DFT results

Formula, Case, Method, Remark, Mean energy of the majority-spin Ce d level in the conduction band (above the valence band edge) [eV], Bottom of the majority-spin Ce d level in the conduction band (above the valence band edge) [eV], Top of the majority-spin Ce d level in the conduction band (above the valence band edge) [eV], Filling of the majority-spin Ce d level in the conduction band [%], Share on Ce of the majority-spin Ce d level in the conduction band [%]
MgZnO2 (Pmc21) with Ce on 6.25% of the Mg sites (1.3×10²¹ cm⁻³), "ordered alloy, periodic array of neutral dopants, at the undoped r2SCAN lattice, no spin-orbit coupling", LAK on r²SCAN geometries, not checked against measurements, 6.30, 6.20, 6.47, 0.0, 52
"MgZnO2 (space group 26, Pmc2₁) with an Ce concentration of 6.6×10²⁰ cm⁻³ on Mg sites (3.12% of them)", "non-SOC calculation, ordered alloy host at its undoped r2SCAN lattice constants, periodic neutral impurity array", LAK on r²SCAN geometries, not checked against measurements, 6.17, 6.07, 6.27, 0.0, 47